Relaxed structures from a DFT study of Al on Si's site next to Sc on Si's site in SiC (P63mc)

They can include metastable forms and reference structures, such as a clean host or a free molecule. Learned potentials proposed many of the starting structures, and made any amorphous part.

A periodic cell (AlC200ScSi198), relaxed in HSE06:
400
Lattice="15.3638 0 0 -7.6819 13.3055 0 0 0 20.1123" pbc="T T T"
Si -0.001 0.002 0.001
Si -1.537 2.661 0.001
Si 1.535 2.661 0.002
Si -3.072 5.322 0
Si -0.001 5.322 0.001
Si 3.072 5.323 0.001
Si 6.145 5.323 -0.001
Si 9.217 5.323 -0.002
Si 4.609 7.984 -0.001
Si 7.681 7.984 -0.001
Si -6.147 10.645 -0.002
Si 6.145 10.645 -0.001
C -0.001 0.002 1.888
C 6.144 0 1.881
C 9.216 -0.001 1.879
C 12.289 0 1.883
C 1.535 2.66 1.888
C 4.61 2.662 1.88
C 7.68 2.662 1.881
C 10.753 2.661 1.883
C 13.826 2.661 1.887
C -3.073 5.322 1.887
C -0.002 5.323 1.887
C 3.072 5.322 1.885
C 6.144 5.323 1.884
C 9.216 5.323 1.883
C -4.611 7.984 1.883
C -1.539 7.986 1.878
C 1.538 7.985 1.88
C 4.608 7.983 1.885
C 7.68 7.984 1.885
C -6.147 10.644 1.883
C -3.074 10.645 1.882
C -0.001 10.645 1.881
C 3.072 10.644 1.881
C 6.144 10.644 1.884
C -4.609 13.303 1.879
Si -0.004 1.777 2.523
Si 3.076 1.771 2.506
Si 6.144 1.773 2.509
Si 9.214 1.772 2.505
Si 12.29 1.773 2.512
Si -1.536 4.432 2.52
Si 1.536 4.435 2.517
Si 4.607 4.435 2.513
Si 7.68 4.435 2.511
Si 10.752 4.436 2.509
Si -3.073 7.1 2.507
Si -0.001 7.102 2.505
Si 3.071 7.096 2.513
Si 6.144 7.096 2.513
Si 9.217 7.097 2.511
Si -4.61 9.759 2.511
Si -1.538 9.759 2.51
Si 1.535 9.758 2.509
Si 4.608 9.757 2.513
Si 7.681 9.758 2.513
Si -6.145 12.419 2.511
Si -3.074 12.418 2.51
Si -0.002 12.418 2.509
Si 3.07 12.417 2.507
Si 6.144 12.418 2.513
C -0.006 1.777 4.421
C 3.083 1.766 4.386
C 6.145 1.771 4.399
C 9.208 1.769 4.394
C 12.284 1.771 4.403
C -1.538 4.432 4.417
C 1.534 4.435 4.407
C 4.608 4.434 4.405
C 7.68 4.434 4.403
C 10.751 4.436 4.4
C -3.074 7.104 4.397
C -0.002 7.111 4.386
C 3.071 7.097 4.405
C 6.144 7.096 4.405
C 9.217 7.097 4.404
C -4.61 9.759 4.402
C -1.538 9.761 4.401
C 1.534 9.76 4.4
C 4.608 9.757 4.405
C 7.681 9.758 4.405
C -6.143 12.417 4.4
C -3.072 12.416 4.401
C -0.003 12.417 4.401
C 3.065 12.415 4.396
C 6.143 12.417 4.403
Si 1.554 2.652 5.024
Si 4.61 2.657 5.022
Si 7.676 2.659 5.019
Si 10.74 2.655 5.004
Si -3.074 5.332 5.008
Si 0.001 5.343 5.023
Si 3.069 5.321 5.028
Si 6.142 5.321 5.025
Si 9.215 5.323 5.021
Si -4.611 7.987 5.021
Si -1.536 7.99 5.022
Si 1.534 7.988 5.022
Si 4.607 7.983 5.026
Si 7.68 7.984 5.025
Si -6.146 10.645 5.024
Si -3.073 10.645 5.024
Si -0.002 10.645 5.022
Si 3.069 10.643 5.022
Si 6.144 10.645 5.027
Si -7.679 13.303 5.022
Si -4.606 13.303 5.024
Si -1.538 13.304 5.022
Si 1.531 13.302 5.02
Si 4.599 13.297 5.016
Si 13.812 2.655 5.056
C 1.627 2.608 6.875
C 4.628 2.658 6.908
C 7.674 2.657 6.906
C 10.709 2.65 6.887
C -3.08 5.346 6.892
C 3.071 5.321 6.915
C 6.144 5.322 6.912
C 9.213 5.324 6.911
C 0 5.427 6.875
C -4.613 7.99 6.908
C -1.547 8.001 6.911
C 1.543 8.002 6.908
C 4.609 7.983 6.913
C 7.68 7.984 6.912
C -6.144 10.642 6.91
C -3.073 10.644 6.911
C -0.003 10.646 6.91
C 3.068 10.641 6.908
C 6.144 10.643 6.914
C -7.673 13.298 6.9
C -4.599 13.288 6.911
C -1.536 13.302 6.91
C 1.529 13.301 6.908
C 4.584 13.279 6.895
C 13.742 2.617 6.967
Si 13.809 0.822 7.525
Si 1.551 0.884 7.529
Si 4.61 0.883 7.537
Si 7.677 0.884 7.537
Si 10.746 0.877 7.529
Si 3.086 3.535 7.528
Si 6.146 3.546 7.536
Si 9.195 3.548 7.53
Al 0.04 3.57 7.46
Si 12.22 3.568 7.463
Si -1.528 6.226 7.523
Si 1.533 6.228 7.527
Si 4.606 6.208 7.539
Si 7.677 6.212 7.539
Si 10.746 6.22 7.53
Si -3.076 8.877 7.538
Si 0 8.874 7.536
Si 3.073 8.874 7.538
Si 6.144 8.87 7.541
Si 9.215 8.872 7.538
Si -4.606 11.526 7.539
Si -1.538 11.53 7.538
Si 1.534 11.528 7.538
Si 4.599 11.518 7.541
Si 7.685 11.527 7.542
C 11.982 3.718 9.327
C 13.828 0.688 9.371
C 1.541 0.88 9.434
C 4.613 0.882 9.433
C 7.68 0.882 9.432
C 10.754 0.88 9.428
C 6.148 3.55 9.431
C 3.117 3.551 9.429
C 9.178 3.554 9.426
C 0.294 3.709 9.431
C -1.534 6.209 9.433
C 1.562 6.242 9.429
C 4.614 6.211 9.433
C 7.677 6.212 9.432
C 10.729 6.236 9.426
C -3.072 8.872 9.434
C 0 8.872 9.433
C 3.074 8.868 9.432
C 6.146 8.866 9.433
C 9.218 8.865 9.431
C -4.605 11.525 9.434
C -1.536 11.529 9.433
C 1.533 11.527 9.432
C 4.59 11.499 9.433
C 7.701 11.499 9.434
Sc -1.535 2.724 9.832
Si 1.619 2.636 10.096
Si 7.662 2.65 10.062
Si 10.678 2.633 10.079
Si 4.629 2.651 10.061
Si 3.083 5.325 10.054
Si 6.144 5.322 10.056
Si 9.205 5.328 10.057
Si -3.093 5.397 10.082
Si 0.032 5.397 10.1
Si -4.612 8.005 10.062
Si -1.535 7.995 10.059
Si 1.542 8.003 10.061
Si 4.61 7.983 10.055
Si 7.68 7.984 10.056
Si -6.137 10.634 10.058
Si -3.07 10.646 10.057
Si -0.002 10.645 10.056
Si 3.065 10.633 10.059
Si 6.146 10.639 10.053
Si -4.604 13.297 10.057
Si -1.537 13.3 10.056
Si 1.531 13.296 10.055
Si 4.607 13.268 10.055
Si 7.69 13.271 10.053
C 9.219 -0.001 11.942
C 4.615 2.657 11.947
C 7.682 2.658 11.945
C 10.75 2.659 11.948
C 3.075 5.323 11.941
C 6.146 5.321 11.941
C 9.218 5.323 11.94
C -4.608 7.987 11.945
C -1.535 7.987 11.946
C 1.537 7.99 11.947
C 4.61 7.984 11.941
C 7.682 7.983 11.941
C -6.142 10.643 11.944
C -3.071 10.644 11.944
C 0.001 10.645 11.943
C 3.071 10.644 11.944
C 6.146 10.644 11.941
C -7.679 13.303 11.941
C -4.605 13.303 11.945
C -1.535 13.304 11.943
C 4.609 13.303 11.941
C -1.532 2.674 12.01
C 1.554 2.654 11.967
C -3.074 5.33 11.951
C 0.004 5.342 11.97
Si -0.009 1.778 12.573
Si 3.083 1.767 12.588
Si 6.147 1.771 12.577
Si 9.215 1.769 12.58
Si 12.309 1.779 12.57
Si -1.532 4.429 12.585
Si 1.542 4.436 12.579
Si 4.61 4.434 12.572
Si 7.681 4.434 12.572
Si 10.752 4.437 12.574
Si -3.072 7.105 12.582
Si 0.002 7.11 12.59
Si 3.074 7.098 12.572
Si 6.145 7.097 12.57
Si 9.218 7.099 12.572
Si -4.608 9.761 12.576
Si -1.536 9.761 12.574
Si 1.538 9.761 12.576
Si 4.61 9.758 12.571
Si 7.682 9.759 12.571
Si -6.146 12.419 12.573
Si -3.071 12.417 12.574
Si 0.001 12.418 12.573
Si 3.076 12.419 12.573
Si 6.147 12.419 12.569
C 0.009 1.77 14.471
C 3.079 1.771 14.473
C 6.147 1.773 14.466
C 9.217 1.774 14.466
C 12.284 1.771 14.468
C -1.536 4.448 14.478
C 1.537 4.436 14.469
C 4.61 4.435 14.463
C 7.683 4.435 14.462
C 10.756 4.436 14.463
C -3.073 7.1 14.469
C 0.001 7.104 14.475
C 3.073 7.097 14.464
C 6.146 7.096 14.462
C 9.219 7.097 14.462
C -4.608 9.758 14.466
C -1.536 9.759 14.465
C 1.537 9.759 14.466
C 4.61 9.758 14.462
C 7.682 9.758 14.462
C -6.143 12.418 14.465
C -3.071 12.418 14.465
C 0.001 12.419 14.463
C 3.073 12.418 14.464
C 6.146 12.42 14.463
Si 0.002 0.001 15.087
Si 6.147 -0.001 15.086
Si 9.219 -0.001 15.086
Si 12.291 0.001 15.086
Si -1.535 2.662 15.077
Si 1.538 2.659 15.089
Si 4.612 2.661 15.089
Si 7.682 2.661 15.086
Si 10.756 2.659 15.087
Si -3.072 5.325 15.091
Si 0.001 5.327 15.092
Si 3.073 5.323 15.087
Si 6.146 5.323 15.084
Si 9.219 5.323 15.085
Si -4.61 7.985 15.087
Si -1.536 7.987 15.091
Si 1.539 7.987 15.089
Si 4.61 7.984 15.084
Si 7.682 7.984 15.084
Si -6.146 10.645 15.085
Si -3.072 10.645 15.086
Si 0.001 10.646 15.086
Si 3.074 10.646 15.085
Si 6.146 10.646 15.084
Si -4.608 13.303 15.089
C 0 -0.001 16.973
C 3.073 -0.001 16.973
C 6.146 0 16.97
C 9.219 0 16.97
C 12.292 0 16.972
C -1.536 2.662 16.969
C 1.538 2.662 16.974
C 4.61 2.662 16.973
C 7.682 2.662 16.97
C 10.754 2.663 16.972
C -3.075 5.324 16.975
C 0.002 5.324 16.976
C 3.074 5.323 16.972
C 6.146 5.323 16.969
C 9.218 5.323 16.97
C -4.61 7.984 16.971
C -1.537 7.985 16.974
C 1.538 7.984 16.973
C 4.61 7.984 16.969
C 7.682 7.984 16.969
C -6.146 10.645 16.971
C -3.073 10.645 16.971
C 0 10.645 16.97
C 3.074 10.645 16.97
C 6.146 10.645 16.97
Si 1.536 0.887 17.601
Si 4.609 0.887 17.599
Si 7.682 0.888 17.598
Si 10.756 0.888 17.598
Si 13.828 0.889 17.599
Si 0 3.548 17.6
Si 3.073 3.549 17.601
Si 6.146 3.55 17.599
Si 9.219 3.549 17.599
Si 12.292 3.548 17.599
Si -1.536 6.209 17.601
Si 1.537 6.21 17.602
Si 4.61 6.21 17.599
Si 7.682 6.21 17.598
Si 10.754 6.21 17.601
Si -3.074 8.871 17.6
Si 0.001 8.871 17.6
Si 3.074 8.871 17.599
Si 6.146 8.871 17.598
Si 9.217 8.871 17.599
Si -4.61 11.531 17.599
Si -1.537 11.532 17.599
Si 1.537 11.532 17.598
Si 4.61 11.532 17.599
Si 7.681 11.532 17.6
C 1.536 0.887 19.491
C 4.609 0.888 19.489
C 7.681 0.888 19.488
C 10.754 0.887 19.489
C 13.827 0.888 19.491
C -0.001 3.548 19.492
C 3.072 3.549 19.492
C 6.145 3.55 19.488
C 9.218 3.549 19.49
C 12.291 3.548 19.491
C -1.537 6.21 19.492
C 1.536 6.21 19.492
C 4.609 6.21 19.49
C 7.681 6.21 19.489
C 10.754 6.21 19.492
C -3.075 8.871 19.489
C 0 8.871 19.489
C 3.074 8.871 19.489
C 6.145 8.871 19.49
C 9.217 8.871 19.49
C -4.61 11.531 19.489
C -1.537 11.532 19.489
C 1.536 11.531 19.488
C 4.609 11.532 19.49
C 7.681 11.532 19.492
Si 3.072 -0.001 20.108
Si 6.145 0 20.109
Si 9.217 0 20.107
Si 12.291 0 20.11
Si 4.609 2.662 20.109
Si 7.681 2.662 20.108
Si 10.754 2.661 20.11
Si -4.611 7.984 20.11
Si -1.538 7.985 20.108
Si 1.538 7.984 20.109
Si -3.074 10.645 20.11
Si 0 10.645 20.109
Si 3.073 10.644 20.109

A periodic cell (AlC200ScSi198, charge -1, net moment 1 μB), relaxed in HSE06:
400
Lattice="15.3638 0 0 -7.6819 13.3055 0 0 0 20.1123" pbc="T T T"
Si 0 0.001 0.001
Si 12.292 0 -0.001
Si -1.536 2.661 0.002
Si 1.536 2.661 0.002
Si 10.755 2.662 -0.001
Si -3.072 5.322 0.001
Si 0 5.322 0.002
Si 3.073 5.323 0.001
Si 6.146 5.323 0
Si 9.218 5.323 0
Si -4.61 7.983 -0.001
Si 4.61 7.984 0
Si 7.682 7.983 0
Si -6.146 10.644 -0.001
Si 6.146 10.644 0
C 0 0.001 1.886
C 6.145 0 1.881
C 9.217 -0.001 1.879
C 12.29 -0.001 1.883
C -1.537 2.661 1.886
C 1.536 2.66 1.886
C 4.612 2.662 1.879
C 7.681 2.662 1.881
C 10.754 2.661 1.883
C -3.072 5.322 1.886
C -0.001 5.323 1.886
C 3.073 5.323 1.885
C 6.145 5.323 1.885
C 9.217 5.323 1.884
C -4.61 7.984 1.883
C -1.538 7.986 1.878
C 1.538 7.985 1.879
C 4.609 7.983 1.885
C 7.681 7.983 1.885
C -6.146 10.644 1.883
C -3.073 10.644 1.882
C -0.001 10.645 1.881
C 3.073 10.644 1.881
C 6.145 10.644 1.884
C -4.608 13.303 1.878
Si -0.003 1.776 2.524
Si 3.077 1.771 2.506
Si 6.146 1.774 2.511
Si 9.216 1.773 2.509
Si 12.29 1.774 2.516
Si -1.536 4.432 2.524
Si 1.536 4.435 2.518
Si 4.609 4.435 2.515
Si 7.682 4.435 2.514
Si 10.754 4.435 2.514
Si -3.072 7.098 2.512
Si -0.001 7.102 2.506
Si 3.072 7.096 2.515
Si 6.145 7.096 2.515
Si 9.218 7.096 2.515
Si -4.609 9.758 2.513
Si -1.537 9.758 2.511
Si 1.536 9.758 2.511
Si 4.609 9.758 2.514
Si 7.682 9.758 2.515
Si -6.144 12.418 2.512
Si -3.073 12.418 2.511
Si -0.001 12.418 2.511
Si 3.07 12.418 2.509
Si 6.145 12.418 2.514
C -0.003 1.776 4.415
C 3.086 1.766 4.384
C 6.147 1.772 4.399
C 9.211 1.77 4.395
C 12.284 1.77 4.401
C -1.536 4.431 4.415
C 1.536 4.435 4.405
C 4.609 4.434 4.405
C 7.681 4.435 4.405
C 10.753 4.435 4.402
C -3.073 7.101 4.398
C -0.001 7.112 4.384
C 3.072 7.097 4.405
C 6.145 7.096 4.406
C 9.218 7.096 4.405
C -4.609 9.758 4.402
C -1.538 9.761 4.401
C 1.535 9.76 4.399
C 4.608 9.757 4.405
C 7.681 9.757 4.405
C -6.142 12.416 4.398
C -3.071 12.416 4.401
C -0.002 12.417 4.401
C 3.066 12.415 4.395
C 6.144 12.417 4.402
Si 6.145 -0.001 5.024
Si 1.554 2.651 5.025
Si 4.612 2.657 5.024
Si 7.68 2.659 5.024
Si 10.745 2.656 5.019
Si -3.072 5.327 5.024
Si 0 5.343 5.025
Si 3.069 5.32 5.03
Si 6.144 5.321 5.028
Si 9.219 5.321 5.029
Si -4.608 7.984 5.026
Si -1.537 7.988 5.025
Si 1.534 7.988 5.024
Si 4.607 7.983 5.028
Si 7.682 7.983 5.028
Si -6.144 10.645 5.026
Si -3.073 10.645 5.026
Si -0.001 10.645 5.024
Si 3.07 10.644 5.024
Si 6.145 10.646 5.029
Si -7.677 13.304 5.024
Si -4.606 13.303 5.025
Si 1.533 13.304 5.023
Si 4.6 13.3 5.019
Si 13.814 2.654 5.064
C 1.629 2.609 6.871
C 4.629 2.658 6.908
C 7.677 2.659 6.908
C 10.719 2.653 6.892
C -3.076 5.337 6.897
C 3.072 5.322 6.916
C 6.145 5.322 6.913
C 9.216 5.323 6.915
C 0.001 5.429 6.871
C -4.612 7.987 6.91
C -1.546 8.001 6.911
C 1.544 8.002 6.908
C 4.609 7.984 6.914
C 7.681 7.983 6.913
C -6.143 10.641 6.91
C -3.073 10.644 6.911
C -0.002 10.646 6.91
C 3.068 10.642 6.908
C 6.145 10.643 6.915
C -7.671 13.295 6.897
C -4.599 13.288 6.911
C -1.536 13.303 6.91
C 1.53 13.302 6.908
C 4.584 13.279 6.892
C 13.746 2.614 6.951
Si 13.81 0.83 7.525
Si 1.549 0.886 7.527
Si 4.611 0.884 7.537
Si 7.68 0.886 7.539
Si 10.75 0.885 7.534
Si 3.084 3.534 7.528
Si 6.149 3.545 7.539
Si 9.205 3.544 7.543
Al 0.034 3.568 7.459
Si 12.233 3.561 7.525
Si -1.531 6.221 7.527
Si 1.529 6.227 7.528
Si 4.607 6.208 7.541
Si 7.681 6.209 7.542
Si 10.754 6.214 7.543
Si -3.076 8.875 7.54
Si -0.002 8.873 7.537
Si 3.072 8.875 7.539
Si 6.145 8.87 7.542
Si 9.218 8.871 7.541
Si -4.606 11.526 7.54
Si -1.538 11.531 7.539
Si 1.534 11.53 7.539
Si 4.599 11.522 7.543
Si 7.686 11.529 7.543
C 13.821 0.668 9.361
C 1.536 0.883 9.433
C 4.61 0.883 9.434
C 7.677 0.884 9.433
C 10.751 0.885 9.428
C 6.144 3.549 9.433
C 9.175 3.546 9.434
C 3.118 3.551 9.429
C 0.315 3.73 9.416
C 12.098 3.653 9.361
C -1.54 6.211 9.433
C 1.562 6.247 9.429
C 4.614 6.212 9.434
C 7.678 6.211 9.434
C 10.734 6.245 9.435
C -3.076 8.875 9.434
C -0.003 8.874 9.434
C 3.073 8.869 9.433
C 6.145 8.866 9.434
C 9.216 8.869 9.433
C -4.607 11.527 9.434
C -1.538 11.531 9.433
C 1.532 11.529 9.433
C 4.586 11.495 9.434
C 7.702 11.496 9.435
Sc -1.477 2.695 9.886
Si 10.723 2.672 10.045
Si 12.257 5.34 10.047
Si 4.603 13.273 10.046
Si 7.681 13.267 10.047
Si 9.218 0 10.051
Si 1.618 2.642 10.093
Si 4.629 2.654 10.059
Si 7.668 2.659 10.057
Si 3.08 5.327 10.051
Si 6.146 5.322 10.053
Si 9.213 5.323 10.051
Si 0.025 5.403 10.093
Si -4.617 7.996 10.057
Si -1.541 7.987 10.055
Si 1.54 8.004 10.059
Si 4.609 7.984 10.053
Si 7.681 7.983 10.053
Si -6.139 10.632 10.057
Si -3.072 10.645 10.055
Si -0.003 10.646 10.054
Si 3.064 10.634 10.057
Si 6.144 10.64 10.051
Si -4.608 13.3 10.055
Si -1.537 13.302 10.054
C 6.146 -0.001 11.943
C 9.218 0 11.941
C 12.29 -0.001 11.94
C 4.615 2.658 11.947
C 7.68 2.659 11.945
C 10.753 2.661 11.94
C -3.074 5.327 11.942
C 3.073 5.323 11.941
C 6.146 5.322 11.941
C 9.218 5.323 11.941
C -4.609 7.988 11.945
C -1.537 7.987 11.945
C 1.536 7.99 11.947
C 4.609 7.984 11.941
C 7.682 7.984 11.941
C -6.142 10.642 11.945
C -3.072 10.645 11.943
C -0.001 10.646 11.943
C 3.07 10.645 11.945
C 6.146 10.644 11.941
C -7.679 13.303 11.942
C -4.606 13.303 11.945
C 1.554 2.653 11.968
C 0.002 5.342 11.968
C -1.525 2.668 12.055
Si -0.006 1.776 12.585
Si 3.083 1.768 12.586
Si 6.149 1.772 12.574
Si 9.223 1.776 12.569
Si 12.305 1.783 12.57
Si -1.538 4.43 12.585
Si 1.538 4.436 12.576
Si 4.61 4.434 12.57
Si 7.684 4.434 12.568
Si 10.758 4.434 12.567
Si -3.074 7.095 12.571
Si -0.001 7.108 12.586
Si 3.072 7.098 12.57
Si 6.146 7.097 12.568
Si 9.219 7.096 12.568
Si -4.609 9.758 12.573
Si -1.537 9.759 12.571
Si 1.537 9.762 12.574
Si 4.609 9.76 12.568
Si 7.682 9.758 12.568
Si -6.147 12.418 12.571
Si -3.072 12.417 12.571
Si 0.002 12.42 12.569
Si 3.076 12.422 12.569
Si 6.145 12.422 12.567
C 0.014 1.767 14.482
C 3.08 1.771 14.474
C 6.147 1.774 14.466
C 9.218 1.774 14.463
C 12.281 1.769 14.473
C 1.537 4.436 14.469
C 4.61 4.435 14.463
C 7.683 4.436 14.462
C 10.756 4.436 14.464
C -1.536 4.452 14.482
C -3.073 7.1 14.465
C 0.001 7.105 14.474
C 3.073 7.097 14.463
C 6.146 7.097 14.461
C 9.218 7.097 14.462
C -4.608 9.758 14.466
C -1.536 9.759 14.464
C 1.537 9.76 14.466
C 4.61 9.758 14.462
C 7.682 9.758 14.462
C -6.143 12.417 14.465
C -3.071 12.418 14.464
C 0.001 12.419 14.463
C 3.072 12.418 14.463
C 6.146 12.42 14.464
Si 0.003 -0.001 15.089
Si 6.147 0 15.084
Si 9.22 0.001 15.082
Si 12.29 0.002 15.085
Si -1.536 2.662 15.073
Si 1.54 2.659 15.091
Si 4.613 2.661 15.087
Si 7.684 2.661 15.083
Si 10.756 2.66 15.085
Si -3.072 5.326 15.089
Si -0.001 5.327 15.091
Si 3.073 5.322 15.085
Si 6.147 5.323 15.082
Si 9.221 5.322 15.082
Si -4.609 7.984 15.083
Si -1.538 7.986 15.087
Si 1.538 7.987 15.087
Si 4.61 7.984 15.082
Si 7.682 7.984 15.082
Si -6.145 10.644 15.083
Si -3.072 10.645 15.084
Si 0 10.646 15.084
Si 3.074 10.647 15.083
Si 6.146 10.647 15.082
Si -4.608 13.303 15.087
C 3.073 -0.001 16.973
C 6.146 0 16.97
C 9.219 0.001 16.969
C -1.536 2.662 16.968
C 1.54 2.663 16.977
C 4.611 2.663 16.973
C 7.683 2.662 16.97
C 10.754 2.663 16.973
C -3.075 5.324 16.975
C 0.003 5.325 16.977
C 3.074 5.323 16.972
C 6.146 5.323 16.969
C 9.218 5.323 16.97
C -4.61 7.983 16.971
C -1.537 7.984 16.973
C 1.538 7.984 16.973
C 4.61 7.984 16.969
C 7.682 7.983 16.969
C -6.146 10.644 16.971
C -3.073 10.645 16.97
C 0 10.645 16.97
C 3.074 10.645 16.97
C 6.146 10.644 16.97
C -7.681 13.303 16.975
C 4.61 13.304 16.973
Si 1.536 0.887 17.601
Si 4.61 0.887 17.598
Si 7.683 0.888 17.597
Si 10.756 0.888 17.598
Si 13.828 0.889 17.598
Si -0.001 3.548 17.6
Si 3.074 3.549 17.602
Si 6.147 3.549 17.598
Si 9.219 3.549 17.599
Si 12.293 3.548 17.598
Si -1.537 6.209 17.601
Si 1.538 6.21 17.602
Si 4.61 6.21 17.598
Si 7.682 6.21 17.598
Si 10.754 6.209 17.601
Si -3.074 8.871 17.598
Si 0.001 8.871 17.598
Si 3.075 8.871 17.598
Si 6.146 8.871 17.598
Si 9.218 8.87 17.598
Si -4.61 11.531 17.598
Si -1.536 11.532 17.598
Si 1.537 11.532 17.597
Si 4.61 11.532 17.599
Si 7.682 11.531 17.601
C 1.537 0.887 19.491
C 4.61 0.888 19.488
C 7.682 0.888 19.488
C 10.755 0.887 19.489
C 13.828 0.888 19.491
C 0 3.548 19.492
C 3.073 3.549 19.492
C 6.147 3.55 19.488
C 9.218 3.549 19.49
C 12.292 3.548 19.491
C -1.536 6.21 19.491
C 1.537 6.21 19.492
C 4.61 6.21 19.49
C 7.682 6.21 19.49
C 10.754 6.21 19.492
C -3.074 8.871 19.488
C 0 8.871 19.488
C 3.075 8.871 19.488
C 6.146 8.87 19.49
C 9.217 8.87 19.489
C -4.61 11.53 19.488
C -1.537 11.532 19.488
C 1.537 11.531 19.488
C 4.61 11.531 19.49
C 7.682 11.531 19.492
Si 3.073 -0.001 20.109
Si 6.146 0 20.109
Si 9.218 0 20.108
Si 4.611 2.662 20.11
Si 7.682 2.662 20.11
Si -1.537 7.984 20.109
Si 1.538 7.984 20.11
Si -3.073 10.644 20.11
Si 0 10.645 20.109
Si 3.074 10.644 20.11
